Simulation summary

ωB97M-V//ωB97X-D3(BJ) predicts that the gas-phase dissociation Nb(NMe2)2⁺ → Nb(NMe2) + NMe2⁺ (rearranged) (remark: not checked against measurements) has a dissociation energy D_0 of 3.65 eV.
DFT (r2SCAN) predicts that He bound to the Ir vacancy in iridium oxide (IrO2) (No. 136) (remark: not checked against measurements) has a log10 of the vacancy concentration per host atom required to trap 50% of the He at 100 °C of -14.3, a log10 of the vacancy concentration per host atom required to trap 50% of the He at 400 °C of -8.0 and a log10 of the vacancy concentration per host atom required to trap 50% of the He at 800 °C of -5.1.
r2SCAN ΔSCF on r2SCAN+rVV10 geometries gives an S atom (bonded to H and C, and to Hf of the surface; donating an H bond to O) of intact adsorbed EtSH on fluorinated monoclinic HfO2(001), with 7.6 bridging F per nm² (coverage 0.95 per nm²) (remark: its lab check passed, but had no case like this; one of several forms of this termination; the surface is metastable, as it has a lower form) an EB(S 2p3/2) (adsorbate-free surface E_vac = 0, calibrated to one experimental line) of 169.14 eV.
rev-vdW-DF2//r2SCAN+rVV10 gives the reaction Br* + H* → HBr(g) (recombinative desorption) at two neighbouring rebonded atoms at a step's foot (Ge-Br and Ge-H) on otherwise Cl-covered Si(001)-2×1 with rebonded SB steps (4.73 nm² cell) (remark: not checked against measurements) a reaction energy ΔEr to the isolated products of 2.32 eV.
rev-vdW-DF2 gives an ordered monolayer of the thiol C12H26S (R-SH → RS* + ½ H2, R = dodecyl) on bare CoSi2(111), ending in a Si-Co-Si trilayer (Γ = 4.1 molecules nm⁻², 2/cell) (remark: not checked against measurements) a monolayer formation energy per molecule from the uncoated substrate and the vapor (negative values favorable) of -2.28 eV, a reaction energy per unit area relative to the uncoated surface and gas-phase molecules (negative = favorable) of -9.3 eV/nm² and a surface work function prior to functionalisation of 5.32 eV.
a mean-field microkinetic model on r2SCAN+rVV10//rev-vdW-DF2 (worse than guessing on published processes) predicts that thermal ALD of W on W(110) from WCl5, then AlH3(N(CH3)3) (doses: 10 Pa for 2 s then 100 Pa for 10 s, with 5 s purges) (remark: this model missed its lab check; saturation is unsure, as dense layers rebuild the surface; the cycles deposit an excess of the co-reactant's metal, with solid Al4C3 favoured; the co-reactant alone keeps depositing its own metal; the outcome rests on a by-product's vapour pressure, which is very unsure; the cycles swing, perhaps falsely, and their mean is taken) has a net W loading per cycle at T = 300 °C of 0.039 atoms/nm².
DFT (PBEsol) gives randomly distributed Ar_Ru substitutional defects in ruthenium aluminide (RuAl) (No. 221) (Ru-site fraction 12%, overall site fraction 6.1/100) (remark: many defects may have changed form on relaxing) a shortest Ar–Ar distance of 2.66 Å, a minimum Ar–Ru nearest-neighbor distance of 2.43 Å, a minimum Ar–Al nearest-neighbor distance of 2.39 Å, a shortest Ru–Ru distance of 2.66 Å, a minimum Ru–Al nearest-neighbor distance of 2.35 Å and a shortest Al–Al distance of 2.53 Å.
HISS gives a Si vacancy near the interface of SiO2 on 4H-SiC(11-20) (2.3 Å into the 4H-SiC from interface 1, at a site bonded to 4 C) (remark: one site in one model; the defect moves or rebonds away from this site; its rebonding leaves an atom further out short of a bond; a broken-symmetry spin state; the same calculation in HSE06 missed its lab check) a +1/0 trap level above the valence band edge of 4H-SiC of 2.17 eV.
ωB97M-V/SMD//B3LYP-D4 predicts that the third intermediate in the aqueous cleavage of the Si-O bond of SiF3-OZr(OH)3 (a cluster model of a silicate of Zr) by F⁻ (3 further explicit waters, etchant at 1 mol/L, associative path; at this point: adduct) has a Wiberg bond index of the Si–O bond to the leaving group of 0.46, a charge of the central Si in Knizia's intrinsic atomic orbital scheme of 1.97 e and an intrinsic atomic orbital (IAO) charge of the departing oxygen of -0.83 e.
DFT (r2SCAN) predicts that an In atom (neighbours O at 2.03, 2.07, 2.08 and 2.11 Å; nearest metal Ga at 3.32 Å; 2.54 Å from the defect) at interstitial H (charge +1; as a hydroxyl; nearest metals In at 2.5 Å, In at 2.5 Å, In at 2.7 Å, Zn at 3.0 Å and In at 3.3 Å) in amorphous indium gallium zinc oxide with an atomic ratio of In:Ga:Zn = 2:1:2 (remark: not checked against measurements; a learned potential made the glass; without the cell's charged background, about 0.2 eV higher per unit of positive charge; with the core hole its sign may differ) has an initial-state contribution to the In 1s binding energy shift from the average over In atoms in the defect-free film of 0.55 eV and an initial-state In 1s core-level binding energy shift relative to the same atom in the defect-free structure of 0.41 eV.
hybrid DFT (HSE06) gives an O vacancy near the interface of amorphous La2O3 on amorphous SiO2 (0.3 Å into the amorphous SiO2 from interface 1, at a site bonded to 2 La + 1 Si) (remark: one site in one model; shallow levels aren't counted) a stable charge state at the a-La2O3 VBM of 2 e and a q(EF = E_CBM), a-La2O3 of 0.00 e.
RPBE//rev-vdW-DF2 predicts that the elementary step CH3CH(CH3)OH* → CH3CH(CH2)OH* + H* on CO-covered Ru(0001) with 9.8 preadsorbed CO per nm² (lateral cell area: 1.02 nm²) has a ΔETS relative to the clean surface (gas-phase reference for both) of 1.09 eV.
binary-encounter-Bethe (BEB) theory on G0W0 levels//ωB97X-D3(BJ) predicts that gaseous BaBr (name: barium monobromide) (remark: not checked against measurements; too low, as an outer core shell is left out) has a total ionization cross section at an incident electron energy of 8 eV of 2.61 Å², a total ionization cross section at an incident electron energy of 10 eV of 3.85 Å², a total ionization cross section at an incident electron energy of 12 eV of 5.70 Å², a total ionization cross section at an incident electron energy of 15 eV of 7.80 Å², a total ionization cross section at an incident electron energy of 20 eV of 9.83 Å² and a total ionization cross section at an incident electron energy of 30 eV of 11.4 Å².
ωB97X-D3(BJ) gives the complex of AlClF2 with SiF(CH3)3 formed when AlF3 and SiCl(CH3)3 exchange ligands in the gas phase (singlet spin state) a ΔS with respect to the free reactants at 298 K and 1 bar of -143.8 J/(mol K) and a Hirshfeld charge of the first reactant fragment of -0.16 e.
DFT (r2SCAN) gives fluorine substituting for oxygen in amorphous InGaZnO4 with a low density of 5.24 g/cm³ (on a host O site, original nearest neighbours Ga (1.86 Å), Ga (1.88 Å) and Zn (2.04 Å)) (remark: a learned potential made the glass; not checked against measurements; one site in one model; a lower form exists) a Fermi level, counted upwards from the conduction band minimum, at which the ion takes two electrons and parts into a neutral O vacancy and a distant ion (charge +1) of 0.82 eV.
DFT (r2SCAN) predicts that Ti at the coherent Rh(111)/Ru(0001) interface (A = 0.75 nm² per solute, coincidence lattice of 1:1 surface meshes, azimuthal rotation 0°, Ru strained by -0.6% and -0.6%) (remark: not checked against measurements; an idealized interface, with no sites tried inside the Ru) has an E_seg,min (from a bulk Rh substitutional site, negative if bound) of 0.15 eV.
harmonic transition-state theory on rev-vdW-DF2 predicts that the reaction Ni(Me-amd)* + H* → Ni* + HMe-amd* on Al-terminated Ni2Al3(10-11) (HMe-amd: N,N'-dimethylacetamidine, Me-amd: N,N'-dimethylacetamidinate) (remark: this method missed its lab check on barriers) has a 200 °C forward rate constant per site at unit coverages, log10(k/s⁻¹) of -4.7, a 300 °C forward rate constant per site at unit coverages, log10(k/s⁻¹) of -1.8, a 400 °C forward rate constant per site at unit coverages, log10(k/s⁻¹) of 0.2 and a common logarithm of the rate constant of the back reaction in s⁻¹ per site, at 300 °C and unit coverages of 3.3.
r2SCAN+rVV10 predicts that the reaction Zr* + 4 F* + 2 Htfac(g) → Zr vacancy + ZrF2(tfac)2(g) + 2 HF(g) (tfac = trifluoroacetylacetonate) at a top Zr atom (originally bonded to 6 F; already out on the surface, 6.4 Å from its lattice site) on fluorinated monoclinic ZrO2(-111) surface at a F coverage of 18.0 nm⁻² (1.33 nm² supercell with the surface rebuilt) (remark: this method missed its lab check on which materials etch; the surface has many rebuilt forms, and lower ones may exist; the surface is metastable, as it has a lower form) has a net reaction energy per atom removed of 2.11 eV.
ωB97M-V//r2SCAN+rVV10 predicts that NO on the bare In0.5Ga0.5As(110) surface (molecularly adsorbed at 0.69 per nm²) (remark: the same calculation in r2SCAN+rVV10 missed its lab check; the alloy is an ordered stand-in; a bond of the surface opens) has a binding energy to the surface (negative if bound) of -0.22 eV.
DFT (PBEsol) gives rock-salt MgO with 4 Y for Mg and 2 Mg vacancies in 16 formula units (lowest arrangement found, stress-free, space group C2, pseudocubic axes a ≤ b ≤ c, single domain at 0 K and fixed strain) (remark: the same calculation in r2SCAN+rVV10 missed its lab check; r2SCAN+rVV10 misses the rise in permittivity seen in real (Be,Mg)O films) a mean static dielectric constant ε0 of 23.2, a static εr (E ∥ a) of 11.5, a static κ along the b axis of 29.0 and a static εr along c of 29.0.
B3LYP-D4/C-PCM gives the intermediate in the aqueous cleavage of the Si-Si bond of SiF3-SiH3 (a cluster model of silicon) by HF with H3O⁺ (3 further explicit waters, etchant at 1 mol/L, its parts already together, associative path; at this point: adduct) a silicon–silicon separation along the bond to the leaving group of 2.343 Å.
r2SCAN+rVV10 on rescaled r2SCAN geometries predicts that migration of the F interstitial in ditungsten carbide (W2C) (No. 162) (remark: not checked against measurements; reaching this path from the most stable site may cost more) has a classical (001) in-plane migration barrier (no ZPE) of 1.34 eV and an Em in the (001) plane (incl. r2SCAN ZPE) of 1.35 eV.
hybrid DFT (HSE06) predicts that V_N near the Si3N4/GaN(1-100) interface (2.5 Å from interface 2 in a-Si3N4, coordinated by 3 Si) (remark: one site in one model; not converged with the cell's size; this method missed its lab check) has an effective correlation energy U_eff at charge state +2 of -0.80 eV.
HSE06 on r2SCAN geometries predicts that an O atom (bonded to 2 In and 1 Ga; 3.08 Å from the defect) at an O vacancy holding one H (charge +1; as H on metal; the missing O was bonded to 1 In, 1 Ga and 1 Zn; nearest metals Ga at 1.7 Å, In at 2.0 Å, Zn at 3.2 Å, Ga at 3.2 Å and In at 3.7 Å) in amorphous indium gallium zinc oxide with an atomic ratio of In:Ga:Zn = 3:2:1 (remark: such values missed their lab check; a learned potential made the glass; includes a lasting rearrangement of the glass) has a C_Q(¹⁷O) of 3.73 MHz.
B3LYP-D4/C-PCM predicts that the second transition state in the aqueous cleavage of the Si-O bond of Si(OSiH3)(OH)2-OH (a cluster model of SiO2) by F⁻ with NH4⁺ (3 further explicit waters, etchant at 1 mol/L, its parts already together, associative path; at this point: 2 H transfers) has a length of the Si–O bond to the leaving group of 1.785 Å and an absolute value of the imaginary frequency of 1034 1/cm.
optB88-vdW//rev-vdW-DF2 predicts that atomic Cl adsorbed on Si-terminated tetragonal MoSi2(112) precovered with 1.8 C6H6 per nm² (lateral cell area: 1.65 nm²) (remark: the same calculation in rev-vdW-DF2 missed its lab check on clean surfaces; an adsorbed state may be short-lived) has a ΔE_ads (negative for stable adsorption) of -3.70 eV.
DFT (r2SCAN) gives interstitial P (P_i) in zircon-type ZrSiO4 (remark: the guest may have taken a host atom's site) a shortest P–O separation, defect charge +5 of 1.49 Å.
r2SCAN+rVV10 gives a 1T-PtSe2-monolayer-supported Fe5 cluster (most stable structure that is 3D or stands on the surface) a minimum intra-cluster Fe-Fe bond length of 2.35 Å, a d_min to surface Se of 2.40 Å, a net Bader charge of the cluster of 1.57 e, a cluster-projected net spin moment, Hirshfeld scheme of 15.5 μB and an adhesion energy of the cluster to the support, without cluster relaxation energy (positive = attractive) of 4.12 eV.
PBEsol on r2SCAN+rVV10 geometries gives a free-standing (100) film of 6 cation layers cut from polar orthorhombic (Pca21) HfO2 (polar axis c, 1×2 cell, bare, doped with 2 Dy for Hf and 1 O vacancy per 51 Å² cell, dopants in the outermost cation layer) (remark: the same calculation in r2SCAN+rVV10 missed its lab check; the doped film is only metastable; the doped film is only metastable with the dopants in the middle; includes a rearrangement of a face with the dopants in the middle) a Dy dopant segregation energy referenced to the mid-film position, negative for favorable segregation of -0.548 eV per Dy.
harmonic transition-state theory on optB88-vdW//rev-vdW-DF2 predicts that the reaction SiH4* + F* → SiH3* + HF* on Si-terminated MnP-type RhSi(011) (axes b < a < c) precovered with 10.1 F per nm² (lateral cell area: 1.58 nm²) (remark: the same calculation in rev-vdW-DF2 missed its lab check on clean surfaces' barriers; the surface itself rearranges; the layer rearranges into a lower form than its reference; an adsorbed state may be short-lived; it may split as it lands; the layer has a lower arrangement that the search missed; the barrier may be too high, as the path starts above the reactants' lowest state; may include a further rebuilding of the surface) has a 200 °C forward rate constant per site at unit coverages, log10(k/s⁻¹) of -13.6, a 300 °C forward rate constant per site at unit coverages, log10(k/s⁻¹) of -9.0 and a 400 °C forward rate constant per site at unit coverages, log10(k/s⁻¹) of -5.7.
hybrid DFT (HSE06) predicts that a Si dangling bond (backed by three Si, a centre of the Pb family) with added H near the interface of SiO2 on Si(001) (model 2) (1.3 Å into the Si from interface 2) (remark: one site in one model; shallow levels aren't counted; a lower structure may be missing) has a thermodynamically stable charge state across the entire band gap of Si of 0.00 e.
RPBE ΔSCF on r2SCAN+rVV10 geometries predicts that an I atom (bonded to Hf, and to Si of the surface) of intact adsorbed HfI4 on clean (010) face of orthorhombic NiSi (Pnma, shortest axis b) (surface coverage 0.89 nm⁻²) (remark: not checked against measurements; the thin slab distorts; the surface is metastable, as it has a lower form; partly dissociated, with a bond stretched by over 18%; at best metastable, as a reacted form is lower) has a BE(I 3d5/2) + Φ(adsorbate-free surface) − BE(I 3d5/2, I bonded to Hf in HfI4 gas) of -2.17 eV.